According to HSE, ordered Ga₀.₅Al₀.₅As (P6₃mc) has a theoretical band gap of 1.7 eV.
According to r²SCAN, BaSnO3 (P63/mmc) has a density of 7.02 g/cm³, an energy above competing phases of 18 meV/atom and a cohesive energy of 5.21 eV/atom. In experiments on BaSnO3 (cubic, Pm-3m), the density is 7.24 g/cm³ (298 K).